Formula	Symmetry	Case	Functional	E − E(C2/m order, 42% unlike pairs) [meV/atom]
ordered Mg0.75Zn0.25O	C2/m, #12	C2/m site ordering, fraction of unlike pairs = 46%	DFT-PBE	-0.216
Y3InN4	C2/m, #12	C2/m site ordering, fraction of unlike pairs = 46%	DFT-PBE	4.640
ordered Sc0.75In0.25N	C2/c, #15	-	DFT-r2SCAN	-0.391
Lu3InN4	Cmmm, #65	-	DFT-PBEsol	1.012